r2SCAN+rVV10 gives a surface O atom (bonded to 3 Zr, and to Si of the adsorbate; 0.7 Å below the adsorbate-free surface's top heavy atom) beside intact adsorbed SiH2(NEt2)2 on bare monoclinic ZrO2(-111) (coverage 0.75 per nm²) a shortest bond length O-Zr of 2.24 Å, a longest bond length O-Zr of 2.32 Å and a bond length O-Si (to the adsorbate) of 1.72 Å.